Calculations on Na₂SrOsO₆ (space group Fm3̄m) with PBEsol yield a wavenumber of the lowest-lying optical phonon at the Brillouin zone centre (negative if imaginary) of -142.3 cm-1 and a birefringence (ne − no) of 0.000.
Calculations on FeB-type TiSi with HSE06 yield a mean atomic volume of 14.6 Å3/atom.
Calculations on TiZr2S2Se4 (space group C2/m) with r2SCAN (remark: doubtful: it includes the strain energy of another functional's geometry) yield a heat of formation of -1.55 eV/atom.
With optB88-vdW, we obtain for Na₂Ga₂O₂SSe (space group Pm) ((001) biaxial strain, ε∥ = +2%, ε⊥ = 0) a calculated bandgap energy of 2.23 eV.
With HISS+SOC, we obtain for NbCdCl₄ (space group C2/m) an electronic DOS in a window of about ±0.2 eV centered on the Fermi energy of 0.189 states/eV per atom.
With r2SCAN, we obtain for IrNiCuAl (space group F-43m) (on the lattice of IrPtCuAl) an electronic DOS in a window of about ±0.2 eV centered on the Fermi energy of 0.449 states/eV per atom, a mean magnitude of the group velocity on the Fermi surface of 4.742 10⁵ m/s, a DOS spin polarization near EF of -20.87 %, a largest local magnetic moment (spin contribution) of 0.157 Bohr magnetons, a direction-averaged Drude plasma frequency of 5.035 eV and a direction-averaged ρλ of 12.46 10⁻¹⁶ Ω m².
Calculations on Na₂Li₂ZrO₄ (space group C2/m) with PET-OMat-S (machine-learned potential) yield a bulk elastic modulus of 71 GPa.
Calculations on CsWBr6 (space group R-3m) with LDA (remark: without LO-TO splitting) yield a highest Γ-point phonon frequency of 247 cm-1.
Calculations on BaNa2Mg (space group Fm-3m) (on the lattice of BaCa2Mg) with LDA+SOC yield an electronic DOS in a window of about ±0.2 eV centered on the Fermi energy of 0.949 states/eV per atom and a mean magnitude of the group velocity on the Fermi surface of 3.393 10⁵ m/s.
Calculations on Ca2AsN3 (space group Cmc21) with PET-OMat-S (machine-learned potential) yield a mean atomic volume of 15.5 Å3/atom.
Calculations on La2Pt2IBr (space group C2/m) with r2SCAN+D3(BJ)-ATM yield an alloy formation enthalpy from the P3̄m1 parent compounds LaPtI and LaPtBr of 0.744 meV atom⁻¹.
With PBEsol+SOC, we obtain for Fe2P2O7 (space group C2/m) a calculated bandgap energy of 0.28 eV.
Calculations on VMo₂N₃ (space group R32) with vdW-DF-cx yield an electronic DOS in a window of about ±0.4 eV centered on the Fermi energy of 0.525 states/eV per atom.
With SevenNet-l3i5 (machine-learned potential), we obtain for Zr₂Cu₃In₂ (space group R3̄m) a mean atomic volume of 19.1 Å3/atom.
Calculations on Rb₂ZnSnTe₄ (space group I4̄2m) with LDA yield a bulk elastic modulus of 23 GPa.
With PBEsol, we obtain for BeCd₃Te₄ (space group R3m) (remark: without LO-TO splitting) a highest Γ-point phonon frequency of 461 cm-1.
Calculations on ordered Ca₃Mg₁.₅Cd₀.₅Al (space group I4mm) with PBEsol yield a bulk elastic modulus of 32 GPa.
Calculations on RuCoNiAl₃ (space group P4mm) (+2% equibiaxial strain in (001)) with PBEsol yield a mean atomic volume of 12.4 Å3/atom.
With optB88-vdW, we obtain for BaVNiP2 (space group I-4m2) (+1.6% biaxial strain in the (110) plane, other dimensions held) a net magnetization of 0.20 μ_B/atom.
With PBEsol, we obtain for CsLi₂TaS₄ (space group I4̄2m) a mean electronic dielectric constant ε∞ of 4.506, a directionally averaged long-wavelength refractive index of 2.123 and a birefringence (ne − no) of 0.076.
Calculations on Cs₂KIn₂I₅ (space group C2/m) with PBEsol yield an average distance d_avg from Cs to the 6 nearest atoms of 3.752 Å and an average distance d_avg from K to the 6 nearest atoms of 3.525 Å.
With HSE06+D3(BJ), we obtain for Sb₂S₃ (space group Pmn2₁) (remark: without LO-TO splitting) a highest Γ-point phonon frequency of 350 cm-1.
With r2SCAN, we obtain for Mg₇S₂Se₃Te₂ (space group R3m) ((0001) biaxial strain, ε∥ = +2%, ε⊥ = 0) (remark: without LO-TO splitting) a highest Γ-point phonon frequency of 377 cm-1.
Calculations on Cs2GeP2 (space group Ibam) with PBEsol+D3 yield a heat of formation of -0.52 eV/atom.
Calculations on CsIF₆ (space group R3̄) (-2% equibiaxial strain in (101̄0)) with PET-MAD-S 1.6 (machine-learned potential) yield a strain energy of 1.653 meV atom⁻¹ and an average in-plane stress (σxx + σyy)/2 (tensile > 0) of -0.747 GPa.
Calculations on CaLaAgCu (space group F4̄3m) with PET-OMAD-S (machine-learned potential) yield a speed of sound (longitudinal, polycrystalline) of 3.569 km s⁻¹, a shear sound speed (polycrystalline) of 1.816 km s⁻¹ and a Debye temperature from elastic constants of 209.7 K.
With OFR2, we obtain for ScRhCuMg (space group F4̄3m) a heat of formation of -0.46 eV/atom.
With PET-OMat-S (machine-learned potential), we obtain for VTi2SiC4 (space group P3m1) (on the lattice of WTi2SiC4) a wavenumber of the lowest-lying optical phonon at the Brillouin zone centre (negative if imaginary) of 91.24 cm-1.
With RS-DDH, we obtain for SrZn₂O₃ (space group Immm) (-1.5% equibiaxial strain in (001)) a calculated bandgap energy of 3.38 eV.
Calculations on Ti₄Pd₃PtGe₄ (space group P4̄3m) with rev-vdW-DF2 yield an alloy formation enthalpy from the F4̄3m parent compounds TiPtGe and TiPdGe of 0.928 meV atom⁻¹.
With r2SCAN+SOC, we obtain for Ti4ZnC2P (space group P-6m2) a mean atomic volume of 13.2 Å3/atom.
Calculations on Hf₂CN₄ (space group P3̄m1) with r2SCAN yield a heat of formation of -1.39 eV/atom.